First-principles data

compound & space group & system & functional & remark & result \\
\hline
LaAuBi & P6₃/mmc & neutral Bi vacancy, 36-atom cell & HSE06 & - & theoretical E_LUMO − E_HOMO 0.000 eV \\
MgV₄O₁₀ & Amm2 & substitutional Cr on the vanadium site (8-fold site), 25% Cr & HISS & - & total spin moment per cell 3 Bohr magnetons; largest local magnetic moment (spin contribution) 1.003 Bohr magnetons \\
MgAu2F8 & C2/m & Cl substituting for F (site 1 of 3), 1 in 24 & vdW-DF & doubtful: it includes the strain energy of another functional's geometry & substitution energy 1.68 eV \\
Y5AgS4 & C2/m & - & PET-MAD-S 1.6 (machine-learned potential) & - & volume 22.2 Å3/atom \\
Sc₄Rh₃Cu & P4/mmm & neutral N at an interstitial site, 32-atom cell & r2SCAN & - & largest host-atom relaxation distance 0.349 angstrom \\
LaCrAs₂ (11-20) & R-3m & 4.0 Å film & HSEsol & - & E_vac − EF 3.85 eV \\
V₃FeGaSe₈ & R3m & neutral Se vacancy (next to 1 Fe and 2 V), 26-atom cell & HSE06 & doubtful: the cells may differ in a second way, such as a distortion that only some of them made, so their differences needn't come from the stated change & total spin moment per cell 14 Bohr magnetons; largest local magnetic moment (spin contribution) 2.447 Bohr magnetons \\
ordered Ta₀.₂Nb₀.₈Mn (101) & P4/mmm & 11.9 Å film & HSE06 & - & electronic DOS in a window of about ±0.2 eV centered on the Fermi energy 0.351 states/eV per atom \\
L12 VCo₃ & - & substitutional Cd on the Co site, 1 in 24 & HSEsol & - & electronic DOS in a window of about ±0.4 eV centered on the Fermi energy 0.341 states/eV per atom \\
A15 Ti₃Pt & - & substitutional Ge on the Ti site, 1 in 24 & HSE06 & - & substitution energy -0.33 eV \\
chalcopyrite-type ZnGeP₂ & - & substitutional Pd on the Zn site, 1 in 8 & optB88-vdW & doubtful: it includes the strain energy of another functional's geometry & substitution energy 0.98 eV \\
TaIrNiZn (100) & I-4m2 & 7.8 Å film & PET-OMat-S (machine-learned potential) & - & surface energy γ 2.20 J/m2 \\